## isolated Ta⁰–Au⁰ atom pair, lowest-energy electronic state found
scalar-relativistic r²SCAN results
energy gap between the two lowest electronic configurations found at 1.6 Å: 0.17 eV
energy gap between the two lowest electronic configurations found at 1.8 Å: 0.08 eV
energy gap between the two lowest electronic configurations found at 2 Å: 0.16 eV
energy gap between the two lowest electronic configurations found at 2.2 Å: 0.07 eV

## an isolated pair of neutral F and Se atoms, lowest electronic state found
scalar-relativistic r²SCAN results
energy gap between the two lowest electronic configurations found at 0.2 Å: 0.96 eV
energy gap between the two lowest electronic configurations found at 0.25 Å: 0.18 eV
energy gap between the two lowest electronic configurations found at 0.3 Å: 0.24 eV
energy gap between the two lowest electronic configurations found at 0.35 Å: 0.85 eV
energy gap between the two lowest electronic configurations found at 0.4 Å: 0.62 eV

## isolated Ni⁰–Xe⁰ atom pair, lowest-energy electronic state found
scalar-relativistic r²SCAN results
energy gap between the two lowest electronic configurations found at 2.2 Å: 0.09 eV
energy gap between the two lowest electronic configurations found at 2.4 Å: 0.19 eV
energy gap between the two lowest electronic configurations found at 2.6 Å: 0.16 eV
energy gap between the two lowest electronic configurations found at 2.8 Å: 0.14 eV

## an isolated pair of neutral Os and Au atoms, lowest electronic state found
scalar-relativistic r²SCAN results
energy gap between the two lowest electronic configurations found at 0.45 Å: 0.30 eV
energy gap between the two lowest electronic configurations found at 0.5 Å: 0.49 eV
energy gap between the two lowest electronic configurations found at 0.6 Å: 0.29 eV
energy gap between the two lowest electronic configurations found at 0.7 Å: 0.22 eV
energy gap between the two lowest electronic configurations found at 0.8 Å: 0.59 eV
energy gap between the two lowest electronic configurations found at 0.9 Å: 0.93 eV

## isolated Li⁰–Ta⁰ atom pair, lowest-energy electronic state found
scalar-relativistic r²SCAN results
energy gap between the two lowest electronic configurations found at 2.2 Å: 0.49 eV

## an isolated pair of neutral Nb and Re atoms, lowest electronic state found
scalar-relativistic r²SCAN results
energy gap between the two lowest electronic configurations found at 1.5 Å: 0.78 eV
energy gap between the two lowest electronic configurations found at 1.6 Å: 0.98 eV
energy gap between the two lowest electronic configurations found at 2 Å: 0.99 eV

## isolated Cl⁰–Kr⁰ atom pair, lowest-energy electronic state found
scalar-relativistic r²SCAN results
energy gap between the two lowest electronic configurations found at 0.6 Å: 0.73 eV
energy gap between the two lowest electronic configurations found at 0.7 Å: 0.43 eV
energy gap between the two lowest electronic configurations found at 0.8 Å: 0.53 eV
energy gap between the two lowest electronic configurations found at 1 Å: 0.54 eV
energy gap between the two lowest electronic configurations found at 1.1 Å: 0.46 eV
energy gap between the two lowest electronic configurations found at 1.2 Å: 0.86 eV

## an isolated pair of neutral Zr and Tl atoms, lowest electronic state found
scalar-relativistic r²SCAN results
energy gap between the two lowest electronic configurations found at 2.6 Å: 0.33 eV

## isolated Mo⁰–Ag⁰ atom pair, lowest-energy electronic state found
scalar-relativistic r²SCAN results
energy gap between the two lowest electronic configurations found at 0.3 Å: 0.03 eV
energy gap between the two lowest electronic configurations found at 0.35 Å: 0.62 eV
energy gap between the two lowest electronic configurations found at 0.4 Å: 0.50 eV
energy gap between the two lowest electronic configurations found at 0.45 Å: 0.02 eV
energy gap between the two lowest electronic configurations found at 0.6 Å: 0.61 eV
energy gap between the two lowest electronic configurations found at 0.7 Å: 0.24 eV

## isolated Ne⁰–Cs⁰ atom pair, lowest-energy electronic state found
scalar-relativistic r²SCAN results
energy gap between the two lowest electronic configurations found at 0.4 Å: 0.22 eV
energy gap between the two lowest electronic configurations found at 0.45 Å: 0.71 eV
energy gap between the two lowest electronic configurations found at 0.5 Å: 0.03 eV
energy gap between the two lowest electronic configurations found at 0.6 Å: 0.01 eV
energy gap between the two lowest electronic configurations found at 0.7 Å: 0.81 eV
energy gap between the two lowest electronic configurations found at 0.8 Å: 0.66 eV

## isolated N⁰–O⁰ atom pair, lowest-energy electronic state found
scalar-relativistic r²SCAN results
energy gap between the two lowest electronic configurations found at 0.3 Å: 0.01 eV
energy gap between the two lowest electronic configurations found at 0.35 Å: 0.41 eV
energy gap between the two lowest electronic configurations found at 0.4 Å: 0.53 eV
energy gap between the two lowest electronic configurations found at 0.45 Å: 0.55 eV
energy gap between the two lowest electronic configurations found at 0.5 Å: 0.55 eV
energy gap between the two lowest electronic configurations found at 0.6 Å: 0.55 eV

## isolated Be⁰–Tc⁰ atom pair, lowest-energy electronic state found
scalar-relativistic r²SCAN results
energy gap between the two lowest electronic configurations found at 2 Å: 0.12 eV

## isolated Na⁰–Sc⁰ atom pair, lowest-energy electronic state found
scalar-relativistic r²SCAN results
energy gap between the two lowest electronic configurations found at 1.5 Å: 0.15 eV
energy gap between the two lowest electronic configurations found at 1.6 Å: 0.31 eV
energy gap between the two lowest electronic configurations found at 1.8 Å: 0.45 eV
energy gap between the two lowest electronic configurations found at 2 Å: 0.44 eV
energy gap between the two lowest electronic configurations found at 2.2 Å: 0.34 eV
energy gap between the two lowest electronic configurations found at 2.4 Å: 0.22 eV

## isolated F⁰–Nb⁰ atom pair, lowest-energy electronic state found
scalar-relativistic r²SCAN results
energy gap between the two lowest electronic configurations found at 0.7 Å: 0.08 eV
energy gap between the two lowest electronic configurations found at 0.8 Å: 0.80 eV
energy gap between the two lowest electronic configurations found at 0.9 Å: 0.78 eV
energy gap between the two lowest electronic configurations found at 1 Å: 0.22 eV
energy gap between the two lowest electronic configurations found at 1.1 Å: 0.29 eV
energy gap between the two lowest electronic configurations found at 1.2 Å: 0.58 eV

## isolated Na⁰–Cd⁰ atom pair, lowest-energy electronic state found
scalar-relativistic r²SCAN results
energy gap between the two lowest electronic configurations found at 0.25 Å: 0.98 eV
energy gap between the two lowest electronic configurations found at 0.3 Å: 0.77 eV
energy gap between the two lowest electronic configurations found at 0.35 Å: 0.85 eV
energy gap between the two lowest electronic configurations found at 0.5 Å: 0.03 eV
energy gap between the two lowest electronic configurations found at 0.7 Å: 0.24 eV
energy gap between the two lowest electronic configurations found at 0.8 Å: 0.26 eV

## isolated As⁰–Tc⁰ atom pair, lowest-energy electronic state found
scalar-relativistic r²SCAN results
energy gap between the two lowest electronic configurations found at 0.9 Å: 0.31 eV
energy gap between the two lowest electronic configurations found at 1 Å: 0.27 eV
energy gap between the two lowest electronic configurations found at 1.1 Å: 0.57 eV
energy gap between the two lowest electronic configurations found at 1.2 Å: 0.34 eV
energy gap between the two lowest electronic configurations found at 1.4 Å: 0.70 eV
energy gap between the two lowest electronic configurations found at 1.5 Å: 0.33 eV